Simulation summary

1. hexagonal ScInAl in P-6m2, no. 187, (11-20)-oriented surface, 7.0 Å thick: PBEsol specific surface energy 1.07 J/m2
2. ScZrBi in I4/mmm, Ta substituting for Zr, 1 in 10: r²SCAN+rVV10 density of states N(E) averaged over approximately EF ± 0.4 eV 0.888 states/eV per atom